{"compound": "AlGa11", "space_group": "Cm", "method": "PBEsol", "remark": "doubtful: the cell and its end members may not have kept one structure", "energy of mixing from Ga and Al in the R-3m structure [meV/atom]": -2.421}